DFT results

BEEF-vdW run on SnGeTe3 (space group P-31m) finished: calculated E_g = 0.0 eV